In experiments on undoped Cu2HgGeS4 (high-temperature orthorhombic, Pmn21), the band gap is 1.6 eV. LDA gives Bi substituting for Ge (BiGe) in stannite Cu2HgGeS4 (substituted fraction x = 1/4) a theoretical widest gap in the density of states around E_F of 0.236 eV and a theoretical energy separation between the highest filled and lowest empty states of 0.000 eV.